Computed values

Nb5WCN5 [Cm], neutral N-site vacancy (site 3 of 5), 36-atom simulation cell | HSE06 | density of states within about 0.4 eV of the Fermi energy: 0.156 states/eV per atom